Computed values

The complex formed by Al replacing Si and the C self-interstitial in 4H-carborundum (4H polytype, charge +1, Cs symmetry, local vibrational mode: the only one, mainly a stretch of C-C) was studied in r²SCAN, where its harmonic vibrational frequency shift on substituting ¹³C for the defect's ¹²C equals -35.7 cm⁻¹ and its ¹²C→¹³C isotope shift of the harmonic frequency for one C atom 1.25 Å from the defect's C equals -35.1 cm⁻¹.
N on Si's site next to interstitial N in diamond cubic Si [Fd-3m] (charge 0, C2 symmetry, local vibrational mode: the highest of 4, shared by the defect's N and N) was studied in r²SCAN, where its harmonic wavenumber shift Δν for double ¹⁵N-for-¹⁴N substitution of the defect's two nitrogen atoms equals -22.8 cm⁻¹.